First-principles data

At the r2SCAN level, an O atom (bonded to 1 In and 3 Zn; to 3 Zn without the defect; 3.70 Å from the defect) at interstitial H (charge +1; as a hydroxyl; nearest metals Zn at 2.5 Å, In at 2.6 Å, In at 2.7 Å, In at 3.1 Å and Ga at 3.2 Å) in amorphous In-Ga-Zn oxide (In:Ga:Zn = 5:1:6) (remark: not checked against measurements; a learned potential made the glass; without the cell's charged background, about 0.2 eV higher per unit of positive charge; with the core hole its sign may differ) shows an initial-state O 1s core-level binding energy shift relative to the O average in the defect-free film of 0.73 eV and an initial-state ΔBE(O 1s) vs. the same atom without the defect of 0.55 eV.

According to r2SCAN, an O atom (bonded to 1 In and 2 Ga; 3.88 Å from the defect) at interstitial H (charge -1; as H on metal; nearest metals In at 1.8 Å, In at 2.1 Å, Ga at 2.9 Å, In at 3.0 Å and Ga at 3.4 Å) in amorphous indium gallium zinc oxide with an atomic ratio of In:Ga:Zn = 2:3:1 (remark: not checked against measurements; a learned potential made the glass; usually not the lowest form at this charge; without the cell's charged background, about 0.2 eV higher per unit of positive charge; with the core hole its sign may differ) has an initial-state O 1s core-level binding energy shift relative to the O average in the defect-free film of -0.46 eV and an initial-state ΔBE(O 1s) vs. the same atom without the defect of -0.19 eV.

At the r2SCAN level, an O atom (neighbours Zn at 1.94 Å (which has 4 O), Zn at 1.96 Å (4 O), In at 2.00 Å (4 O); 3.72 Å from the defect) at an O vacancy (charge 0; the missing O was bonded to 1 In, 1 Ga and 1 Zn; nearest metals Zn at 1.7 Å, In at 1.7 Å, Ga at 2.8 Å, In at 3.1 Å and Ga at 3.3 Å) in low-density amorphous InGaZnO4 (5.24 g/cm³) (remark: not checked against measurements; a learned potential made the glass; with the core hole its sign may differ) shows an initial-state O 1s core-level binding energy shift relative to the O average in the defect-free film of -0.55 eV and an initial-state ΔBE(O 1s) vs. the same atom without the defect of -0.78 eV.

According to r2SCAN, an O atom (bonded to 3 In; 3.08 Å from the defect) at interstitial H (charge +1; as a hydroxyl; nearest metals In at 2.5 Å, In at 2.7 Å, In at 2.8 Å, Zn at 2.8 Å and In at 2.9 Å) in amorphous indium gallium zinc oxide with an atomic ratio of In:Ga:Zn = 2:1:2 (remark: not checked against measurements; a learned potential made the glass; includes a lasting rearrangement of the glass; without the cell's charged background, about 0.2 eV higher per unit of positive charge; with the core hole its sign may differ) has an initial-state O 1s core-level binding energy shift relative to the O average in the defect-free film of -0.69 eV and an initial-state ΔBE(O 1s) vs. the same atom without the defect of 0.01 eV.

According to r2SCAN, an O atom (bonded to 4 Zn; 3.55 Å from the defect) at interstitial H (charge -1; as a hydroxyl; nearest metals Zn at 2.5 Å, Zn at 2.6 Å, Zn at 2.7 Å, Zn at 3.0 Å and Zn at 3.0 Å) in amorphous Ga-Zn mixed oxide with a molar Ga-to-Zn ratio of 1:5 (remark: not checked against measurements; a learned potential made the glass; it may ionize in a larger cell; metals trap two of the electrons, and in HSE06 such forms are almost never as stable as charge +1; without the cell's charged background, about 0.2 eV higher per unit of positive charge; with the core hole its sign may differ) has an initial-state O 1s core-level binding energy shift relative to the O average in the defect-free film of -0.03 eV and an initial-state ΔBE(O 1s) vs. the same atom without the defect of 0.18 eV.

According to r2SCAN, an O atom (bonded to 2 In and 2 Zn; 3.12 Å from the defect) at an O vacancy (charge 0; the missing O was bonded to 1 Ga and 2 Zn; nearest metals Ga at 1.6 Å, Zn at 1.7 Å, Zn at 1.7 Å, Zn at 3.0 Å and Zn at 3.2 Å) in amorphous indium gallium zinc oxide with an atomic ratio of In:Ga:Zn = 5:1:3 (remark: not checked against measurements; a learned potential made the glass; with the core hole its sign may differ) has an initial-state O 1s core-level binding energy shift relative to the O average in the defect-free film of 0.16 eV and an initial-state ΔBE(O 1s) vs. the same atom without the defect of -0.09 eV.

According to r2SCAN, an O atom (bonded to 2 In and 1 Ga; 2.80 Å from the defect) at an O vacancy (charge +2; the missing O was bonded to 4 In; nearest metals In at 2.3 Å, In at 2.3 Å, In at 2.5 Å, In at 2.6 Å and Ga at 3.7 Å) in amorphous indium gallium zinc oxide with an atomic ratio of In:Ga:Zn = 4:1:1 (remark: not checked against measurements; a learned potential made the glass; without the cell's charged background, about 0.2 eV higher per unit of positive charge; with the core hole its sign may differ) has an initial-state O 1s core-level binding energy shift relative to the O average in the defect-free film of 0.34 eV and an initial-state ΔBE(O 1s) vs. the same atom without the defect of 0.53 eV.

According to r2SCAN, an O atom (bonded to 2 In, 1 Ga and 1 Zn; 3.86 Å from the defect) at interstitial H (charge -1; as H on metal; nearest metals Zn at 1.7 Å, Zn at 1.7 Å, Zn at 2.7 Å, In at 2.9 Å and Zn at 3.0 Å) in amorphous indium gallium zinc oxide with an atomic ratio of In:Ga:Zn = 1:1:2 (remark: not checked against measurements; a learned potential made the glass; usually not the lowest form at this charge; without the cell's charged background, about 0.2 eV higher per unit of positive charge; with the core hole its sign may differ) has an initial-state O 1s core-level binding energy shift relative to the O average in the defect-free film of 0.06 eV and an initial-state ΔBE(O 1s) vs. the same atom without the defect of -0.04 eV.

At the r2SCAN level, an O atom (bonded to 1 Ga and 2 Zn; 2.86 Å from the defect) at interstitial H (charge -1; as H on metal; nearest metals Zn at 1.6 Å, Zn at 1.9 Å, Zn at 2.6 Å, Zn at 2.8 Å and Zn at 2.9 Å) in amorphous indium gallium zinc oxide with an atomic ratio of In:Ga:Zn = 1:1:4 (remark: not checked against measurements; a learned potential made the glass; usually not the lowest form at this charge; includes a lasting rearrangement of the glass; without the cell's charged background, about 0.2 eV higher per unit of positive charge; with the core hole its sign may differ) shows an initial-state O 1s core-level binding energy shift relative to the O average in the defect-free film of -0.25 eV and an initial-state ΔBE(O 1s) vs. the same atom without the defect of -0.10 eV.

At the r2SCAN level, an O atom (bonded to 3 In and 1 Ga; 2.45 Å from the defect) at an O vacancy (charge 0; the missing O was bonded to 3 In; nearest metals In at 1.7 Å, In at 1.9 Å, In at 2.3 Å, In at 3.1 Å and Ga at 3.3 Å) in amorphous indium gallium zinc oxide with an atomic ratio of In:Ga:Zn = 2:1:1 (remark: not checked against measurements; a learned potential made the glass; with the core hole its sign may differ) shows an initial-state O 1s core-level binding energy shift relative to the O average in the defect-free film of -0.10 eV and an initial-state ΔBE(O 1s) vs. the same atom without the defect of 0.20 eV.

According to r2SCAN, an O atom (bonded to 1 In and 2 Ga; 2.89 Å from the defect) at interstitial H (charge +1; as a hydroxyl; nearest metals In at 2.7 Å, Ga at 2.7 Å, In at 2.7 Å, Ga at 2.8 Å and In at 2.9 Å) in amorphous In-Ga mixed oxide with a molar In-to-Ga ratio of 1:1 (remark: not checked against measurements; a learned potential made the glass; includes a lasting rearrangement of the glass; without the cell's charged background, about 0.2 eV higher per unit of positive charge; with the core hole its sign may differ) has an initial-state O 1s core-level binding energy shift relative to the O average in the defect-free film of 0.32 eV and an initial-state ΔBE(O 1s) vs. the same atom without the defect of 0.35 eV.

At the r2SCAN level, an O atom (bonded to 2 In, 1 Ga and 1 Zn; 2.43 Å from the defect) at an O vacancy (charge 0; the missing O was bonded to 2 In and 2 Ga; nearest metals In at 1.9 Å, Ga at 2.2 Å, In at 2.3 Å, Ga at 2.4 Å and In at 2.9 Å) in amorphous In-Ga-Zn oxide (In:Ga:Zn = 3:2:1) (remark: not checked against measurements; a learned potential made the glass; with the core hole its sign may differ) shows an initial-state O 1s core-level binding energy shift relative to the O average in the defect-free film of 0.59 eV and an initial-state ΔBE(O 1s) vs. the same atom without the defect of 0.33 eV.

According to r2SCAN, an O atom (bonded to 3 Ga; 2.00 Å from the defect) at interstitial H (charge -1; as a hydroxyl; nearest metals Ga at 2.6 Å, Ga at 2.6 Å, Ga at 2.8 Å, Ga at 2.9 Å and Ga at 3.1 Å) in amorphous Ga2O3 (remark: not checked against measurements; a learned potential made the glass; metals trap two of the electrons, and in HSE06 such forms are almost never as stable as charge +1; includes a lasting rearrangement of the glass; without the cell's charged background, about 0.2 eV higher per unit of positive charge; with the core hole its sign may differ) has an initial-state O 1s core-level binding energy shift relative to the O average in the defect-free film of -0.02 eV and an initial-state ΔBE(O 1s) vs. the same atom without the defect of -0.01 eV.

At the r2SCAN level, an O atom (bonded to 3 In; 3.70 Å from the defect) at an O vacancy (charge +2; the missing O was bonded to 3 In and 1 Ga; nearest metals In at 2.4 Å, In at 2.4 Å, In at 2.7 Å, Ga at 3.0 Å and Ga at 3.5 Å) in amorphous In-Ga mixed oxide with a molar In-to-Ga ratio of 3:1 (remark: not checked against measurements; a learned potential made the glass; includes a lasting rearrangement of the glass; without the cell's charged background, about 0.2 eV higher per unit of positive charge; with the core hole its sign may differ) shows an initial-state O 1s core-level binding energy shift relative to the O average in the defect-free film of -0.17 eV and an initial-state ΔBE(O 1s) vs. the same atom without the defect of -0.24 eV.

According to r2SCAN, an O atom (bonded to 2 In, 1 Ga and 1 Zn; 2.93 Å from the defect) at an O vacancy (charge +2; the missing O was bonded to 2 In and 1 Zn; nearest metals Zn at 2.0 Å, In at 2.3 Å, In at 2.6 Å, Ga at 3.2 Å and Zn at 3.3 Å) in amorphous indium gallium zinc oxide with an atomic ratio of In:Ga:Zn = 3:1:2 (remark: not checked against measurements; a learned potential made the glass; without the cell's charged background, about 0.2 eV higher per unit of positive charge; with the core hole its sign may differ) has an initial-state O 1s core-level binding energy shift relative to the O average in the defect-free film of 0.61 eV and an initial-state ΔBE(O 1s) vs. the same atom without the defect of 0.48 eV.

According to r2SCAN, an O atom (neighbours Ga at 1.87 Å (which has 4 O), In at 2.20 Å (5 O), In at 2.26 Å (3 O), In at 2.43 Å (6 O); 3.08 Å from the defect) at an O vacancy (charge 0; the missing O was bonded to 2 In and 1 Zn; nearest metals In at 1.3 Å, In at 2.2 Å, Zn at 2.8 Å, Ga at 3.2 Å and In at 3.5 Å) in amorphous indium gallium zinc oxide with an atomic ratio of In:Ga:Zn = 3:1:1 (remark: not checked against measurements; a learned potential made the glass; includes a lasting rearrangement of the glass; with the core hole its sign may differ) has an initial-state O 1s core-level binding energy shift relative to the O average in the defect-free film of 0.84 eV and an initial-state ΔBE(O 1s) vs. the same atom without the defect of 0.56 eV.

According to r2SCAN, an O atom (bonded to 4 Zn; 3.98 Å from the defect) at an O vacancy (charge +2; the missing O was bonded to 1 In and 4 Zn; nearest metals Zn at 2.0 Å, Zn at 2.0 Å, In at 2.3 Å, Zn at 2.8 Å and Zn at 2.9 Å) in amorphous In-Zn mixed oxide with a molar In-to-Zn ratio of 1:3 (remark: not checked against measurements; a learned potential made the glass; without the cell's charged background, about 0.2 eV higher per unit of positive charge; with the core hole its sign may differ) has an initial-state O 1s core-level binding energy shift relative to the O average in the defect-free film of 0.53 eV and an initial-state ΔBE(O 1s) vs. the same atom without the defect of 0.13 eV.

At the r2SCAN level, an O atom (bonded to 3 In and 1 Zn; 3.80 Å from the defect) at interstitial H (charge -1; as H on metal; nearest metals Zn at 1.9 Å, In at 1.9 Å, In at 2.1 Å, In at 3.2 Å and In at 3.3 Å) in amorphous indium gallium zinc oxide with an atomic ratio of In:Ga:Zn = 2:2:1 (remark: not checked against measurements; a learned potential made the glass; usually not the lowest form at this charge; without the cell's charged background, about 0.2 eV higher per unit of positive charge; with the core hole its sign may differ) shows an initial-state O 1s core-level binding energy shift relative to the O average in the defect-free film of -0.04 eV and an initial-state ΔBE(O 1s) vs. the same atom without the defect of 0.10 eV.

According to r2SCAN, an O atom (bonded to 1 In, 1 Ga and 1 Zn; 3.23 Å from the defect) at interstitial H (charge -1; as a hydroxyl; nearest metals Zn at 2.4 Å, In at 2.7 Å, Ga at 2.7 Å, Zn at 2.7 Å and In at 2.8 Å) in amorphous indium gallium zinc oxide with an atomic ratio of In:Ga:Zn = 1:3:2 (remark: not checked against measurements; a learned potential made the glass; metals trap two of the electrons, and in HSE06 such forms are almost never as stable as charge +1; includes a lasting rearrangement of the glass; without the cell's charged background, about 0.2 eV higher per unit of positive charge; with the core hole its sign may differ) has an initial-state O 1s core-level binding energy shift relative to the O average in the defect-free film of -0.25 eV and an initial-state ΔBE(O 1s) vs. the same atom without the defect of -0.19 eV.

According to r2SCAN, an O atom (bonded to 2 In and 1 Zn; to 3 In and 1 Zn without the defect; 3.99 Å from the defect) at an O vacancy holding one H (charge +1; as H on metal; the missing O was bonded to 4 In and 1 Zn; nearest metals Zn at 1.9 Å, In at 2.4 Å, In at 2.6 Å, In at 2.8 Å and In at 2.8 Å) in amorphous In-Zn mixed oxide with a molar In-to-Zn ratio of 5:1 (remark: not checked against measurements; a learned potential made the glass; without the cell's charged background, about 0.2 eV higher per unit of positive charge; with the core hole its sign may differ) has an initial-state O 1s core-level binding energy shift relative to the O average in the defect-free film of -0.97 eV and an initial-state ΔBE(O 1s) vs. the same atom without the defect of -0.11 eV.

At the r2SCAN level, an O atom (neighbours Ga at 1.81 Å (which has 4 O), Ga at 1.85 Å (4 O), Ga at 1.97 Å (5 O)) in amorphous In-Ga oxide (In:Ga = 1:5) (defect-free, quenched sample 1) (remark: not checked against measurements; a learned potential made the glass) shows an initial-state O 1s core-level binding energy shift relative to the O average in the defect-free film of 0.19 eV.

At the r2SCAN level, an O atom (bonded to 2 In and 1 Ga; 2.57 Å from the defect) at interstitial H (charge -1; as H on metal; nearest metals In at 1.8 Å, Zn at 1.8 Å, Ga at 2.8 Å, In at 2.9 Å and Zn at 3.0 Å) in amorphous In-Ga-Zn oxide (In:Ga:Zn = 4:2:3) (remark: not checked against measurements; a learned potential made the glass; usually not the lowest form at this charge; without the cell's charged background, about 0.2 eV higher per unit of positive charge; with the core hole its sign may differ) shows an initial-state O 1s core-level binding energy shift relative to the O average in the defect-free film of 0.08 eV and an initial-state ΔBE(O 1s) vs. the same atom without the defect of -0.51 eV.

At the r2SCAN level, an O atom (bonded to 2 Ga and 1 Zn; 2.33 Å from the defect) at interstitial H (charge -1; as a hydroxyl; nearest metals Ga at 2.3 Å, Zn at 2.4 Å, Ga at 2.5 Å, Ga at 2.6 Å and Ga at 2.7 Å) in amorphous Ga-Zn oxide (Ga:Zn = 5:1) (remark: not checked against measurements; a learned potential made the glass; metals trap two of the electrons, and in HSE06 such forms are almost never as stable as charge +1; includes a lasting rearrangement of the glass; without the cell's charged background, about 0.2 eV higher per unit of positive charge; with the core hole its sign may differ) shows an initial-state O 1s core-level binding energy shift relative to the O average in the defect-free film of -0.36 eV and an initial-state ΔBE(O 1s) vs. the same atom without the defect of -0.28 eV.

At the r2SCAN level, an O atom (bonded to 3 Ga; 3.30 Å from the defect) at interstitial H (charge -1; as H on metal; nearest metals Ga at 1.8 Å, In at 1.9 Å, In at 2.7 Å, Ga at 2.9 Å and Ga at 3.4 Å) in amorphous In-Ga mixed oxide with a molar In-to-Ga ratio of 1:2 (remark: not checked against measurements; a learned potential made the glass; usually not the lowest form at this charge; without the cell's charged background, about 0.2 eV higher per unit of positive charge; with the core hole its sign may differ) shows an initial-state O 1s core-level binding energy shift relative to the O average in the defect-free film of -0.37 eV and an initial-state ΔBE(O 1s) vs. the same atom without the defect of 0.04 eV.